{"formula": "ZrTa2B4As2", "sg": "Immm", "xc": "r²SCAN", "volume [Å³/atom]": 13}